Q: What does LDA give for tetragonal ordered HgS0.5Se0.5 [I-42d] (remark: without LO-TO splitting)?
A: The highest Γ-point phonon frequency is 275 1/cm.

Q: What does PET-OMat-S (machine-learned potential) give for orthorhombic HfVC [Pmn2_1] (remark: without LO-TO splitting)?
A: The highest Γ-point phonon frequency is 639 1/cm.